With r²SCAN, we obtain for W2BaO6 (space group C2/m, monoclinic) a theoretical density of 7.32 g cm⁻³, a ΔE vs. competing phases of 67 meV atom⁻¹ and an atomization energy per atom of 6.44 eV/atom.